First-principles data

| Formula | Space group | Case | Method | Result | lab value |
|---|---|---|---|---|---|
| HgGe22P6H6 | R-3 | - | DFT-HSE06 | calculated direct gap Eg^dir 2.11 eV | - |
| Ta7Ca6N14 | R-3 | (2-1-13) surface | DFT-r2SCAN | E_surf 1.24 J m⁻² | - |
| PtSrO2 | Pmmm | - | DFT-HSE06 | calculated band gap 2.38 eV | - |
| ZrPbSi2Se6 | P312 | start: r²SCAN, carriers: holes | G0W0@r²SCAN | minimum directional hole effective mass (G₀W₀) 0.65 mₑ; mh* (G0W0, heaviest direction) 0.76 mₑ; assured hole DOS mass mdh from single-shot GW 2.34 mₑ; G₀W₀ valence-band complexity factor 6.4; assured hole Fermi-surface complexity factor Nv*K* at the G₀W₀ level 6.4 | - |
| ZnSnP2 | P-4m2 | - | r²SCAN+rVV10 | ΔHf -0.26 eV atom⁻¹ | ZnSnP2 (I-42d): formation enthalpy = -0.224 eV/atom |
| lanthanum oxytelluride (La2O2Te) | I4/mmm | - | DD-r²SCANH with spin-orbit coupling | Eg^dir − Eg (DD-r2SCANH) 0.18 eV | - |
| SnScS3 | C2/m | - | DFT-r2SCAN | bulk modulus K 42 GPa | - |
| ZnCu2La2BaSb4 | I-42d | - | r²SCAN+rVV10 | ΔHf -0.85 eV atom⁻¹ | - |
| nitryl fluoride (NO2F) | Cmc21 | - | DFT-HSE06 | calculated band gap 6.60 eV | - |
| KInSb3P | Pnma | temperature: 300 | DFT-r2SCAN | largest eigenvalue of κ_lat (r2SCAN, phonon BTE, T = 300 K) 3.18 W m-1 K-1; direction-averaged phonon thermal conductivity of the isotopically pure crystal at 300 K from the Boltzmann transport equation with r2SCAN 1.57 W m-1 K-1; four-phonon contribution to the total scattering rate of heat-carrying phonons at 300 K (BTE, r2SCAN) 12.4 %; Λ50 at 300 K (phonon BTE, r2SCAN) 14.3 nm; lattice thermal conductivity along the a axis at 300 K from the Boltzmann transport equation with r2SCAN 0.70 W m-1 K-1; r2SCAN lattice thermal conductivity κL in the b direction at 300 K from the phonon Boltzmann equation 3.18 W m-1 K-1 | - |
| AlBe2CuTe4 | I-4 | - | DFT-r2SCAN | ΔHf -0.43 eV atom⁻¹ | - |
| Mo2Nb2C3 | C2/m | spin-orbit: if heavy | isotropic Eliashberg theory in r²SCAN | isotropic Eliashberg Tc 6.8 K | - |